First-principles data

- Lu/Ta-codoped Hf0.5Zr0.5O2 in the antipolar Pbca phase, 12.5 cation% Lu and 12.5 cation% Ta, cell and ions relaxed to zero stress, single Hf12Zr12Lu4Ta4O64 SQS cell: r2SCAN+rVV10 mean Bader charge on Lu atoms 2.22 e, mean Bader charge on Hf atoms 2.73 e, mean Bader charge on Zr atoms 2.69 e, mean Bader charge on Ta atoms 3.04 e, mean Bader charge on O atoms -1.34 e
- a-TiO2 with a surface OH coverage of 4.1 per nm², inhibitor layer of (dimethylamino)trimethylsilane (bound by SiMe3(NMe2) + H* → SiC3H9* + C2H7N), surface cell area 1.46 nm²: HSE06-D3(BJ)//r2SCAN+rVV10 (remark: r2SCAN+rVV10 missed its lab check on layers' densities and losses; one patch of a glass that a learned potential made) incremental reaction energy per molecule from 0 to 0.7 molecules per nm² -1.38 eV, incremental reaction energy per molecule from 0.7 to 1.4 molecules per nm² -1.10 eV, incremental reaction energy per molecule from 1.4 to 2 molecules per nm² -1.21 eV, incremental reaction energy per molecule from 2 to 2.7 molecules per nm² -1.01 eV, incremental reaction energy per molecule from 2.7 to 3.4 molecules per nm² -1.08 eV
- amorphous In-Ga-Zn oxide (In:Ga:Zn = 2:1:2), O atom (bonded to 1 In and 3 Zn at 1.91 to 2.14 Å), defect-free, quenched sample 1: r2SCAN with semicore states (remark: such values missed their lab check; a learned potential made the glass) ¹⁷O quadrupolar coupling constant C_Q 1.66 MHz
- O⁻ production by DEA to gas-phase MoO2ClBr with MoOClBr as the neutral fragment: PBE0-D3(BJ)//ωB97X-D3(BJ) (remark: not checked against measurements) thermochemical threshold Eth(0 K) 4.48 eV
- clean TiN(100), reaction MoF6 → MoF5* + F* at a full inhibitor layer of bis(dimethylamino)dimethylsilane (bound by SiMe2(NMe2)2 → SiC4H12N* + C2H6N*; 1.1 per nm²), surface cell area 1.78 nm²: r2SCAN+rVV10 (remark: not checked against measurements; from a constrained structure, not a true saddle; its electronic state is in doubt) transition-state energy referenced to the reactants at infinite separation -4.77 eV, transition-state energy relative to the adsorbed state 0.74 eV, inhibitor-induced shift in transition-state energy (inhibited minus uninhibited surface, each at its best site) -0.21 eV
- CH2C* → CH2* + C* on the Si/Ti-terminated C54-TiSi2(131) surface (a < b < c): harmonic transition-state theory on rev-vdW-DF2 (remark: this method missed its lab check on barriers; the surface itself rearranges) log₁₀(k_−1/s⁻¹), reverse step, per site with θ = 1 for each reacting adsorbate, T = 300 °C 2.0
- CH2CHCC/Mo(111) adsorption system: RPBE//rev-vdW-DF2 (remark: the same calculation in rev-vdW-DF2 missed its lab check) formation energy ΔEf with respect to gaseous CH4 and H2 4.38 eV
- cubic diamond (C), Na at an interstitial site, q = +1, without phonon-carrier scattering: r2SCAN + T-matrix and Boltzmann transport (remark: this method missed its lab check on dopants that give free carriers) concentration of defects at which the phonon thermal conductivity at 300 K falls by 10% 1.3e+18 per cm³, concentration of defects at which the phonon thermal conductivity at 300 K falls by 50% 1.7e+19 per cm³
- first transition state in the aqueous oxidation of the Si-Si bond of Si(SiH3)(OH)2-SiH3 (a cluster model of silicon) by peracetic acid, 3 further explicit waters, etchant at 1 mol/L, multistep oxidation; at this point: Si-O forms and 3 H transfers: ωB97M-V/SMD//B3LYP-D4 WBI of the Si–Si bond to the leaving group 0.87, charge of the central Si in Knizia's intrinsic atomic orbital scheme 1.10 e, net atomic charge of the leaving Si from IAO population analysis 0.29 e, Si-O WBO (bond being formed) 0.39
- reaction [Ru(H2O)6]²⁺ + C3H4N2 ⇌ [Ru(C3H4N2)(H2O)5]²⁺ + H2O in aqueous solution, ligand, in any protonation state: pyrazole: PBE0-D3(BJ)/SMD//B3LYP-D4 with no outer waters (remark: the same calculation in ωB97M-V/SMD missed its lab check; the method's mean absolute error on like measurements is 8.8 log units) log10 of the complex formation constant at 25 °C 10.4
- Ru(0001) (clean surface), tetrakis(dimethylamido)hafnium adsorbed on a full inhibitor layer of benzaldehyde (bound by benzaldehyde → C7H5O* + ½ H2; 2.5 per nm²), less one molecule per cell,, at a gas pressure of 10 Pa, in a 1.57 nm² simulation cell: transition-state theory on optB88-vdW//r2SCAN+rVV10 (remark: not checked against measurements; the inhibitors move aside, over an unknown barrier; with estimated vibrations) log10 of the fractional coverage of physisorbed or chemisorbed intact molecules in equilibrium with the gas at 250 °C, not counting reactions -8.9
- a-Si3N4 with 4.3 NH2/nm² and 4.3 NH/nm², C atom (bonded to 3 H and N; one of 8 alike) of intact adsorbed Ti(NMe2)4, 0.86 nm⁻² coverage: HSE06 ΔSCF on r2SCAN+rVV10 geometries (remark: not checked against measurements; one small patch, and a learned potential made the glass; the surface is metastable, as it has a lower form; partly dissociated, with a bond stretched by over 18%; a bond of the surface opens) C 1s photoemission binding-energy shift ΔEb from the C site bonded to 3 H and N in an isolated TDMAT molecule -0.88 eV
- 2H-MoSe2 in P63/mmc, Ge on Se's site: DD-RSH-CAM (1-/0) charge transition level above the VBM 0.51 eV, (1-/0) charge transition level below the CBM 0.87 eV, (2-/1-) charge transition level above the VBM 1.04 eV, (2-/1-) charge transition level below the CBM 0.34 eV
- the gas-phase reaction Hf(N(CH3)2)4 + cyclo[CH2SiH2CH2SiH2] → Hf(CH2SiH2CH2SiH2N(CH3)2)(N(CH3)2)3, second reactant: a molecular model of a carbosilane ring of two Si; surface modeled: a low-k organosilicate: PW6B95-D3(BJ)//ωB97X-D3(BJ) (remark: not checked against measurements; the new group bends back onto the metal, which a surface may not allow) ΔrH(298 K) -80.3 kJ/mol
- wurtzite ZnO in P6_3mc, No. 186, complex of an O vacancy and an O vacancy, total spin moment of 1 μB in the +1 charge state and 0 μB in the 0 charge state: hybrid DFT (HSE06) (remark: one charge is never the lowest (negative U); the pair isn't bound at some charges) ΔQ in the one-dimensional configuration coordinate diagram (+1/0) 5.23 amu^½ Å, largest single-atom relaxation between charge states +1 and 0 0.33 Å
- monoclinic HfO2, complex of an O vacancy and a substitutional F impurity at the O site, at O sites with 4 Hf neighbors (average 2.20 Å) and 3 Hf neighbors (average 2.08 Å), spin moment 1 μB in the 0 charge state and 0 μB in the -1 charge state: HISS (remark: such barriers missed their lab check, and real ones can be far lower) classical e⁻ capture barrier (CCD curve crossing, q_initial = 0) 0.03 eV, activation barrier for capture of an electron at charge 0, Marcus model 0.03 eV